First-principles data

According to r2SCAN+rVV10 with HSE06 band edges, Pd$_{3}$P$_{2}$S$_{8}$ (0001) (P-3m1) covered by AgBr (111) (Fm-3m) has a valence band offset ΔE$_{v}$ (positive if lower in the substrate) of 1.10 eV and a conduction band offset ΔE$_{c}$ (positive if lower in the substrate) of 0.52 eV. According to r2SCAN+rVV10 with HSE06 band edges, the Ta$_{2}$AlC (0001) (P6$_{3}$/mmc)/AcCl$_{3}$ (10-10) (P6$_{3}$/m) interface (remark: this method failed a lab check: a barrier's change between two metals on one substrate) has an electron injection barrier of 1.83 eV and a hole injection barrier of 4.45 eV. According to r2SCAN, Ag on InAlP2(110) has an energy per unit interface area of 0.81 J m⁻². At the r2SCAN+rVV10 level, the Mo$_{2}$N (100) (anti-anatase type)–CuZn (110) interface shows an ideal work of separation (W$_{sep}$) of 2.78 J m⁻², a work of adhesion (capped at twice the metal surface energy) of 2.78 J m⁻², a wetting angle of 44 deg and an interfacial distance of 2.28 Å. At the r2SCAN level, NiSi$_{2}$ in contact with Si (001), with Bi segregated at the interface shows an energy per unit interface area of 0.97 J m⁻². At the r2SCAN+rVV10 with HSE06 band edges level, P-3m1 PtSe2(0001) on Cc Cu2GeS3(010) (remark: this method failed a lab check: a barrier's change between two metals on one substrate) shows an electron injection barrier of 0.41 eV and a hole injection barrier of 0.82 eV. According to a dielectric-dependent hybrid+SOC, β-Al1.25In0.5Ga0.25O3/β-Al0.25Ga1.75O3 on β-Ga2O3(−201) (remark: this method failed a lab check: barrier for holes) has a valence band offset ΔE$_{v}$ (positive if lower in the second layer) of 0.120 eV. At the r2SCAN+rVV10 level, a film of Dy (10-10) (P6$_{3}$/mmc) on TlAlF$_{4}$ (001) (P4/mmm) shows a smallest cross-interface atomic separation of 2.21 Å and an interface dipole of 1.51 eV.